According to mBJ, ordered PbZr0.5Ti0.5O3 in P4/mmm, #123 (remark: doubtful) has a CBM effective mass of 0.98 mₑ.

According to LDA, Pb2TiSnO6 in P4mm has a CBM effective mass of 0.74 mₑ.